First-principles data

## tetragonal In<sub>2</sub>AuLiTe<sub>4</sub> (No. 121), 197Au Mössbauer spectrum
r²SCAN+rVV10 results
ΔE<sub>Q</sub>(Au): -0.27 mm/s
V<sub>zz</sub>(Au): -2.51 ×10²¹ V/m²
EFG asymmetry parameter η at the Au site: 0.00

## tetragonal Bi<sub>2</sub>IrZr<sub>4</sub> (No. 140)
r²SCAN results
absolute value of the nuclear quadrupole coupling constant of iridium: 72.0 MHz
highest-frequency Ir NQR line: 36.0 MHz
EFG asymmetry parameter η at the Bi site: 0.29

## β-Mo<sub>2</sub>N(101)/monoclinic VS<sub>4</sub>(11-1) stack
r²SCAN+rVV10 results
remark: this method failed a lab check: work of separation
ideal work of separation (W<sub>sep</sub>): 3.24 J/m²

## orthorhombic Ir<sub>2</sub>Ni<sub>3</sub>Sr (No. 63)
r²SCAN results
V<sub>zz</sub>(Ir): -12.1 ×10²¹ V/m²
EFG asymmetry parameter η at the Ir site: 0.64

## α-arsenic tritelluride (No. 12), antisite As on the Te sublattice (As<sub>Te</sub>), Wyckoff 4i, x = 0.28, y = 0, z = 0.34, growth conditions giving the defect its lowest formation energy
r²SCAN+rVV10 with HSE06 band edges results
E<sub>form</sub> (E<sub>F</sub> at midgap): 0.36 eV

## CoAu2Zn5 (I4/mmm)
r²SCAN results
V<sub>zz</sub>(Au): -4.72 ×10²¹ V/m²
EFG asymmetry parameter η at the Au site: 0.02

## rhombohedral AuAg<sub>2</sub>PdMg<sub>4</sub> (No. 166), 197Au Mössbauer spectrum
r²SCAN results
ΔE<sub>Q</sub>(Au): 0.29 mm/s
V<sub>zz</sub>(Au): 2.73 ×10²¹ V/m²
EFG asymmetry parameter η at the Au site: 0.00

## orthorhombic ZrCrAgS<sub>4</sub> (No. 74)
r²SCAN+SOC results
chromium orbital moment m<sub>orb</sub> for S ∥ a: -0.018 Bohr magnetons
orbital magnetic moment of chromium with spins along c: -0.019 Bohr magnetons

## SrAuScSe3 (C2/m)
r²SCAN results
V<sub>zz</sub>(Au): 11.2 ×10²¹ V/m²
EFG asymmetry parameter η at the Au site: 0.31

## Ba4Zn3F14 (P-62m)
r²SCAN results
remark: signs depend on the cell's orientation
lattice-mediated part of the Pockels coefficient r<sub>11</sub>: -0.12 pm/V

## chalcopyrite CuBS<sub>2</sub>(101) on top of trigonal SiO<sub>2</sub>(10-10)
r²SCAN+rVV10 with HSE06 band edges results
ΔE<sub>v</sub> (CuBS<sub>2</sub> relative to SiO<sub>2</sub>): 3.70 eV
ΔE<sub>c</sub> (CuBS<sub>2</sub> relative to SiO<sub>2</sub>): -1.43 eV

## monoclinic AuY<sub>3</sub>Ge<sub>3</sub> (No. 12)
r²SCAN results
V<sub>zz</sub>(Au): 13.1 ×10²¹ V/m²
EFG asymmetry parameter η at the Au site: 0.11
absolute value of the nuclear quadrupole coupling constant of gold: 173 MHz
highest-frequency Au NQR line: 86.9 MHz

## Ba2TmNbO6 (Fm-3m), W on Nb's site, in the growth that favours it most
r²SCAN with HSE06 band edges results
remark: further charges may be stable
E<sub>form</sub> (E<sub>F</sub> at midgap): -1.36 eV

## Ruddlesden–Popper Ti<sub>2</sub>Sr<sub>3</sub>O<sub>7</sub>, Al replacing Ti (Al<sub>Ti</sub>), under the most favorable growth conditions for the defect
r²SCAN with HSE06 band edges results
E<sub>form</sub> (E<sub>F</sub> at midgap): -0.01 eV

## triclinic CuIBr<sub>3</sub> (No. 2)
r²SCAN+rVV10 shifted to the HSE06 gap results
direct contribution to the absorption coefficient at 589 nm: 45 per μm

## Zr6IrIn2 (P-62m)
r²SCAN results
V<sub>zz</sub>(Ir): 49.5 ×10²¹ V/m²
EFG asymmetry parameter η at the Ir site: 0.00
absolute value of the nuclear quadrupole coupling constant of iridium: 977 MHz
highest-frequency Ir NQR line: 489 MHz